Formula; Space group; Functional; Result
monoclinic Rb₆Au₂O; P2₁/c, No. 14; DFT (r2SCAN); "nearest-neighbour bond length d(Rb–O) 2.71 Å; nearest-neighbour bond length d(Rb–Au) 3.45 Å"
HoRu2Ge2; I4/mmm; DFT (r2SCAN); "average Bader volume of Ho 16.3 Å^3; average Bader volume of Ru 18.9 Å^3; average Bader volume of Ge 16.6 Å^3"